First-principles data

| Formula | Symmetry | System | Functional | Remark | Result |
|---|---|---|---|---|---|
| A15 V3Si | Pm-3n | -1% biaxial strain in the (001) plane | PBE | - | density of states within about 0.2 eV of the Fermi level 1.433 states/eV per atom; energy relative to the unstrained cell 0.716 meV/atom; mean in-plane stress, positive in tension -2.248 GPa |
| Ba2TiVS6 | P-3m1 | +1% biaxial strain in the (0001) plane | r2SCAN | doubtful | density of states within about 0.2 eV of the Fermi level 0.230 states/eV per atom; spin polarisation near the Fermi level 46.09 % |
| EuAl2Si2 | P-3m1 | - | r2SCAN+rVV10 | doubtful | density of states within about 0.2 eV of the Fermi level 0.537 states/eV per atom; spin polarisation near the Fermi level 76.21 % |
| ReSSe | P-3m1 | - | vdW-DF-cx | - | density of states within about 0.2 eV of the Fermi level 0.656 states/eV per atom; shear modulus (Hill average) 30.93 GPa; Young's modulus (Hill average) 78.65 GPa; elastic constant C11 139.7 GPa; elastic constant C12 10.05 GPa; elastic constant C13 39.44 GPa |